formula	case	method	remark	relative energy with respect to the ferroelectric Pca2_1 film [meV per formula unit]
(La, Nb)-codoped t-HfO₂ (P42/nmc) with dopants on 6.25% and 6.25% of cation sites, respectively	coherent with the (001) plane of the polar phase at -2% biaxial strain, in its own most stable orientation, one SQS supercell (Hf₂₈La₂Nb₂O₆₄)	r2SCAN+rVV10	this method missed its lab check; the tetragonal cell is distorted, and is tetragonal only on average	19.2
Lu-doped m-ZrO₂ (P21/c), 6.25 cat% Lu, with 1.56% compensating O vacancies	coherent with the (001) plane of the polar phase at 0% biaxial strain, in its own most stable orientation, one SQS supercell (Zr₃₀Lu₂O₆₃)	HSE06 on r2SCAN+rVV10 geometries	not checked against measurements	-47.4